Calculated properties

[r²SCAN+rVV10] a free-standing (111) film of 3 cation layers cut from monoclinic (P21/c) HfO2, with 4 H2O taken up on each face per 49 Å² cell (remark: not checked against measurements): mean cation–OH bond distance for 2-fold coordinated OH at the surface = 2.14 Å, mean Bader charge q_B of surface OH species shared by 2 metal centres = -0.69 e, mean cation–H₂O bond distance for 1-fold coordinated H₂O at the surface = 2.37 Å, net Bader charge averaged over surface H₂O units each bonded to 1 metal ion = 0.02 e
[r²SCAN+rVV10] free-standing (01-11) film of 6 cation layers cut from hexagonal (P-3m1) La2O3, 5 H₂O adsorbed per side per 55 Å², (2×1) surface unit cell, indices of the 3.9 × 3.9 × 6.1 Å bulk cell (remark: not checked against measurements): mean cation–OH bond distance for 2-fold coordinated OH at the surface = 2.55 Å, mean Bader charge q_B of surface OH species shared by 2 metal centres = -0.73 e, mean cation–OH bond distance for 3-fold coordinated OH at the surface = 2.46 Å, mean Bader charge q_B of surface OH species shared by 3 metal centres = -0.73 e, mean cation–OH bond distance for 5-fold coordinated OH at the surface = 2.74 Å, mean Bader charge q_B of surface OH species shared by 5 metal centres = -0.76 e
[r²SCAN+rVV10] m-ZrO₂ (1̄11) slab in vacuum (P21/c, 5 cation layers), HCl coverage of 1 per 44 Å² on each side (remark: not checked against measurements): mean cation–OH bond distance for 2-fold coordinated OH at the surface = 2.17 Å, mean Bader charge q_B of surface OH species shared by 2 metal centres = -0.69 e
[r²SCAN+rVV10] free-standing (111) slab of polar orthorhombic (Pca21) Hf₀.₅Zr₀.₅O₂ with 5 cation layers, polar axis c, Hf and Zr in alternate planes, with 1 × (O replaced by N on the positive face and H⁺ added on the negative face) per 45 Å² cell (remark: not checked against measurements): mean bond distance to the cations for 2-coordinate OH on the negatively polarised face = 2.20 Å, average QTAIM charge of OH with 2 cation neighbors at the surface with negative polarization charge = -0.71 e
[r²SCAN+rVV10] freestanding anatase (I41/amd) TiO₂ (001) slab with 6 cation layers, 3 adsorbed H₂O per face in a 2×2 cell (57 Å²) (remark: not checked against measurements): mean cation–OH bond distance for 2-fold coordinated OH at the surface = 2.08 Å, mean Bader charge q_B of surface OH species shared by 2 metal centres = -0.64 e, mean cation–H₂O bond distance for 1-fold coordinated H₂O at the surface = 2.15 Å, net Bader charge averaged over surface H₂O units each bonded to 1 metal ion = 0.05 e
[r²SCAN+rVV10] isolated Al₂O₃(001) slab of 6 cation layers built from the θ phase (C2/m), 2 HCl adsorbed per side per 34 Å², (2×1) surface unit cell, indices of the 11.8 × 2.9 × 5.6 Å bulk cell (remark: not checked against measurements): mean cation–OH bond distance for 2-fold coordinated OH at the surface = 1.84 Å, mean Bader charge q_B of surface OH species shared by 2 metal centres = -0.85 e